Computed values

With DD-RSH-CAM with spin-orbit coupling, we obtain for GaInN2 [Pmc21] a theoretical DD-RSH-CAM direct–fundamental gap difference Eg,dir − Eg of 0.00 eV.
Calculations on KTlC4N4 [I41/a] with DD-RSH-CAM with spin-orbit coupling yield a theoretical DD-RSH-CAM direct–fundamental gap difference Eg,dir − Eg of 0.00 eV.
With DD-RSH-CAM with spin-orbit coupling, we obtain for HgAg2GeSe2S2 [Pc] a theoretical DD-RSH-CAM direct–fundamental gap difference Eg,dir − Eg of 0.00 eV.
Calculations on Cu2SrO2 [I41/amd] with DD-RSH-CAM with spin-orbit coupling yield a theoretical DD-RSH-CAM direct–fundamental gap difference Eg,dir − Eg of 0.10 eV.
With DD-RSH-CAM with spin-orbit coupling, we obtain for Ga8Te12S3 [C2/c] a theoretical DD-RSH-CAM direct–fundamental gap difference Eg,dir − Eg of 0.00 eV.
Calculations on LaVO4 [P21/c] with DD-RSH-CAM with spin-orbit coupling yield a theoretical DD-RSH-CAM direct–fundamental gap difference Eg,dir − Eg of 0.12 eV.
Calculations on FeSi-type RuSi with DD-RSH-CAM with spin-orbit coupling yield a theoretical DD-RSH-CAM direct–fundamental gap difference Eg,dir − Eg of 0.10 eV.
Calculations on Mo2Te3Se [P3m1] with DD-RSH-CAM with spin-orbit coupling yield a theoretical DD-RSH-CAM direct–fundamental gap difference Eg,dir − Eg of 0.00 eV.
Calculations on InNaO2 [R-3m] with DD-RSH-CAM with spin-orbit coupling yield a theoretical DD-RSH-CAM direct–fundamental gap difference Eg,dir − Eg of 0.09 eV.
With DD-RSH-CAM, we obtain for MgF2 [Pbca] a theoretical DD-RSH-CAM direct–fundamental gap difference Eg,dir − Eg of 0.00 eV.
With DD-RSH-CAM with spin-orbit coupling, we obtain for ZrSiO4 [I41/amd] a theoretical DD-RSH-CAM direct–fundamental gap difference Eg,dir − Eg of 0.33 eV.
With DD-RSH-CAM with spin-orbit coupling, we obtain for Zn2Ca2P3 [C2/m] a theoretical DD-RSH-CAM direct–fundamental gap difference Eg,dir − Eg of 0.06 eV.
With DD-RSH-CAM with spin-orbit coupling, we obtain for chalcopyrite SnBeP2 a theoretical DD-RSH-CAM direct–fundamental gap difference Eg,dir − Eg of 0.06 eV.
With DD-RSH-CAM with spin-orbit coupling, we obtain for Mg2GeO4 [Fd-3m] a theoretical DD-RSH-CAM direct–fundamental gap difference Eg,dir − Eg of 0.00 eV.
Calculations on YAB (YAl3B4O12) with DD-RSH-CAM with spin-orbit coupling yield a theoretical DD-RSH-CAM direct–fundamental gap difference Eg,dir − Eg of 0.03 eV.
Calculations on Al2Ag2Se3S [C2] with DD-RSH-CAM with spin-orbit coupling yield a theoretical DD-RSH-CAM direct–fundamental gap difference Eg,dir − Eg of 0.00 eV.
With DD-RSH-CAM with spin-orbit coupling, we obtain for LaYO4 [Cm] a theoretical DD-RSH-CAM direct–fundamental gap difference Eg,dir − Eg of 0.00 eV.
Calculations on Ti2In2O7 [C2/m] with DD-RSH-CAM with spin-orbit coupling yield a theoretical DD-RSH-CAM direct–fundamental gap difference Eg,dir − Eg of 0.07 eV.
With DD-RSH-CAM with spin-orbit coupling, we obtain for PbBe2GeP4 [I-4] a theoretical DD-RSH-CAM direct–fundamental gap difference Eg,dir − Eg of 0.53 eV.
With DD-RSH-CAM with spin-orbit coupling, we obtain for Be2MgSe3 [Cmc21] a theoretical DD-RSH-CAM direct–fundamental gap difference Eg,dir − Eg of 0.08 eV.
Calculations on AlGaAg2Se4 [I-4] with DD-RSH-CAM with spin-orbit coupling yield a theoretical DD-RSH-CAM direct–fundamental gap difference Eg,dir − Eg of 0.00 eV.
Calculations on Mg3CaO4 [Cmmm] with DD-RSH-CAM yield a theoretical DD-RSH-CAM direct–fundamental gap difference Eg,dir − Eg of 0.00 eV.
With DD-RSH-CAM with spin-orbit coupling, we obtain for Sr4BaO5 [C2/m] a theoretical DD-RSH-CAM direct–fundamental gap difference Eg,dir − Eg of 0.05 eV.
Calculations on Ag2Zn3F8 [C2/m] with DD-RSH-CAM with spin-orbit coupling yield a theoretical DD-RSH-CAM direct–fundamental gap difference Eg,dir − Eg of 0.00 eV.
Calculations on kesterite ZnAg2SiSe4 with DD-RSH-CAM with spin-orbit coupling yield a theoretical DD-RSH-CAM direct–fundamental gap difference Eg,dir − Eg of 0.00 eV.
With DD-RSH-CAM with spin-orbit coupling, we obtain for NbGaO4 [C2/m] a theoretical DD-RSH-CAM direct–fundamental gap difference Eg,dir − Eg of 0.27 eV.
Calculations on defect chalcopyrite Ga2HgSe4 [I-4] with DD-RSH-CAM with spin-orbit coupling yield a theoretical DD-RSH-CAM direct–fundamental gap difference Eg,dir − Eg of 0.00 eV.
Calculations on Y2Se3 [Fddd] with DD-RSH-CAM with spin-orbit coupling yield a theoretical DD-RSH-CAM direct–fundamental gap difference Eg,dir − Eg of 0.04 eV.
With DD-RSH-CAM with spin-orbit coupling, we obtain for La2MgTiO6 [P21/c] a theoretical DD-RSH-CAM direct–fundamental gap difference Eg,dir − Eg of 0.00 eV.
With DD-RSH-CAM with spin-orbit coupling, we obtain for chalcopyrite GaLiSe2 a theoretical DD-RSH-CAM direct–fundamental gap difference Eg,dir − Eg of 0.00 eV.
With DD-RSH-CAM with spin-orbit coupling, we obtain for Ba3Te2O9 [P63/mmc] a theoretical DD-RSH-CAM direct–fundamental gap difference Eg,dir − Eg of 0.00 eV.
Calculations on BaP3 [C2/m] with DD-RSH-CAM with spin-orbit coupling yield a theoretical DD-RSH-CAM direct–fundamental gap difference Eg,dir − Eg of 0.17 eV.